Simulation summary

gaseous SiF3(NEtMe), name: (ethylmethylamino)trifluorosilane
functional: binary-encounter-Bethe (BEB) theory on G0W0 levels//ωB97X-D3(BJ)
remark: not checked against measurements
peak position of the electron-impact ionization cross section: 90 eV

gaseous SnEt3, name: triethyltin
functional: binary-encounter-Bethe (BEB) theory on G0W0 levels//ωB97X-D3(BJ)
remark: not checked against measurements
peak position of the electron-impact ionization cross section: 66 eV